r2SCAN run on SnGeSi₂O₈ (C2/m, #12) finished: m_h* (harmonic average over directions) = 1.328 m₀, Voigt–Reuss–Hill shear modulus = 160.9 GPa, Hill-averaged Young's modulus = 403.1 GPa, polycrystalline Poisson's ratio ν (Hill average) = 0.253, polycrystalline P-wave velocity = 9.274 km s⁻¹